First-principles data

formula	case	theory	remark	result
α-cristobalite SiO2(101) with 4.9 single silanols per nm²	surface O atom (bonded to H and Si, and to Hf of the adsorbate; level with the adsorbate-free surface's top heavy atom) beside the adsorbed product of the step O-Hf(NEt2)3* → O-Hf(NHEt)(NEt2)2* + CH2=CH2 (earlier: Hf(NEt2)4 binds at O-H and loses NEt2 as HNEt2), coverage 0.61 per nm²	r²SCAN on r²SCAN+rVV10 geometries	the product may have lower forms	Bader effective charge of oxygen in the ground state -1.48 e; Bader charge of O with the core hole (hole charge included) -0.92 e
monoclinic hafnium(IV) oxide	B interstitial (Bᵢ), charge +3	DFT-r2SCAN	-	Bader charge of one O atom 1.4 Å from the defect center -1.49 e; q_Bader(O) at 1.5 Å from the defect centre (mean of 2 atoms, lower-valued of 2 distinct sets there) -1.48 e; Bader charge of one O atom 1.5 Å from the defect center (higher value of the 2 types at that distance) -1.44 e; mean Bader charge on 2 Hf atoms at 2.4 Å from the defect centre 2.60 e; Bader charge of one Hf atom 2.6 Å from the defect center 2.62 e; Bader charge of one O atom 3.0 Å from the defect center -1.35 e